Calculated properties

Ga1 In3 S1 Se3 (P3m1, #156), +3% biaxial strain in the (0001) plane
functional: DFT (LDA)
cell volume per atom: 27.1 Å³/atom

Co3 Ni3 S3 Sn4 Te1 (Cm, #8), -2.4% uniaxial strain along [010]
functional: DFT-PBE
cell volume per atom: 16.7 Å³/atom

SiGe3 (P3m1)
functional: rSCAN
cell volume per atom: 22.2 Å³/atom

MoWNi (P3m1)
functional: DFT-PBEsol
cell volume per atom: 14.1 Å³/atom